First-principles data

## (11$\bar{2}$0) CoNiO$_{2}$ surface (space group R$\bar{3}$m), 4.2 Å thick layer
r2SCAN results
electronic density of states near the Fermi level (within about 0.2 eV): 0.714 states/eV per atom

## (100) C49 TiSi$_{2}$ surface (space group Cmcm), 7.0 Å thick layer
PBEsol results
electronic density of states near the Fermi level (within about 0.2 eV): 0.591 states/eV per atom

## TaHfSe$_{4}$ (space group P2/m), 2D sheet, 2 ML
LDA results
electronic density of states near the Fermi level (within about 0.2 eV): 0.400 states/eV per atom

## (010) PdPtSi$_{2}$ surface (space group Pmc2$_{1}$), 6.1 Å thick layer
PBEsol results
electronic density of states near the Fermi level (within about 0.2 eV): 0.488 states/eV per atom

## (100) AgCoV surface (space group Imm2), 7.5 Å thick layer
PBE results
remark: doubtful
electronic density of states near the Fermi level (within about 0.2 eV): 1.112 states/eV per atom

## (110) Ru$_{2}$TaTi surface (space group P4/mmm), 4.3 Å thick layer
PBEsol results
remark: doubtful
electronic density of states near the Fermi level (within about 0.2 eV): 0.841 states/eV per atom

## Ni$_{2}$SrGe$_{2}$ (space group I4/mmm)
r2SCAN results
electronic density of states near the Fermi level (within about 0.2 eV): 0.590 states/eV per atom

## ZrC, (110) film, about 8 Å thick
PBE+rVV10L results
electronic density of states near the Fermi level (within about 0.2 eV): 0.467 states/eV per atom

## ordered W$_{0.5}$Mo$_{0.5}$, (010)-cut slab, approx. thickness: 9 Å, orientation: {110} (parent cubic basis)
LDA results
electronic density of states near the Fermi level (within about 0.2 eV): 0.828 states/eV per atom

## NiSi, (001)-cut slab, thickness of about 11 Å, with substitution of the outermost Si by Ge
PBEsol results
electronic density of states near the Fermi level (within about 0.2 eV): 0.402 states/eV per atom

## (001) rock-salt HfN surface, 13.6 Å thick layer
PBE results
electronic density of states near the Fermi level (within about 0.2 eV): 0.278 states/eV per atom

## Mo$_{2}$Nb, (10$\bar{1}$0)-cut slab, roughly 12 Å in thickness, a {211} face of the cubic parent, outermost molybdenum substituted with tungsten
LDA results
electronic density of states near the Fermi level (within about 0.2 eV): 0.722 states/eV per atom

## Zr2TiC3 (space group Immm), (001) surface, 9.7 Å film
PBE results
electronic density of states near the Fermi level (within about 0.2 eV): 0.240 states/eV per atom

## (11$\bar{2}$0) AlAg surface (space group R$\bar{3}$m), 10.4 Å thick layer
PBE results
electronic density of states near the Fermi level (within about 0.2 eV): 0.400 states/eV per atom

## MnCuZn2 (space group P4/mmm)
PBE results
electronic density of states near the Fermi level (within about 0.2 eV): 0.489 states/eV per atom
mean Fermi speed: 5.316 10⁵ m/s
DOS spin polarization near E$_{F}$: -33.35 %
largest on-site spin moment: 2.740 Bohr magnetons

## ZrTiSi2 (space group P21/m), (010) surface, 7.4 Å film
PW91+SOC results
electronic density of states near the Fermi level (within about 0.2 eV): 0.608 states/eV per atom

## (11$\bar{2}$0) Al$_{3}$Ni surface (space group R$\bar{3}$m), 8.4 Å thick layer
vdW-DF-cx results
electronic density of states near the Fermi level (within about 0.2 eV): 0.406 states/eV per atom

## (11$\bar{2}$0) Ge$_{3}$C surface (space group P$\bar{6}$m2), 5.4 Å thick layer
PBE results
remark: doubtful
electronic density of states near the Fermi level (within about 0.2 eV): 0.264 states/eV per atom

## Co, (0001)-cut slab, film thickness ~12 Å
PBE results
electronic density of states near the Fermi level (within about 0.2 eV): 0.822 states/eV per atom
DOS spin polarization near E$_{F}$: -63.65 %
largest on-site spin moment: 1.703 Bohr magnetons

## (110) fluorite-type Ga$_{2}$Pt surface (space group Fm$\bar{3}$m), 6.3 Å thick layer
PBEsol results
electronic density of states near the Fermi level (within about 0.2 eV): 0.637 states/eV per atom

## SiO2, (100) film, about 8 Å thick, with Se for the outermost O
r2SCAN results
remark: doubtful
electronic density of states near the Fermi level (within about 0.2 eV): 0.082 states/eV per atom

## (0001) Ag$_{3}$Zn surface (space group P6$_{3}$/mmc), 11.6 Å thick layer
r2SCAN results
remark: doubtful
electronic density of states near the Fermi level (within about 0.2 eV): 0.326 states/eV per atom

## GaTlSeTe (space group R3m), 2D sheet, 3 ML
LDA results
electronic density of states near the Fermi level (within about 0.2 eV): 0.096 states/eV per atom

## (110) ordered Ta$_{0.5}$Nb$_{0.5}$C surface (space group P4/mmm), 6.7 Å thick layer
PBEsol results
remark: doubtful
electronic density of states near the Fermi level (within about 0.2 eV): 0.410 states/eV per atom